Calculated properties

Task: estimate the r2SCAN result for H trapped at a vacancy of Si in TiSi2 (space group Fddd) (H next to 1 Si and 2 Ti).
Answer: d_min(H-Si) 1.87 Å, d_min(H-Ti) 1.88 Å and d(H–V_Si) with the vacancy at the nearest ideal Si site 1.22 Å

Task: estimate the r2SCAN result for hydrogen in an interstitial position in zirconium disilicide (space group Cmcm) (ground-state configuration, H adjacent to 2 Si and 2 Zr).
Answer: d_min(H-Si) 1.65 Å, d_min(H-Zr) 2.01 Å and H offset from the nearest ideal Si position 1.52 Å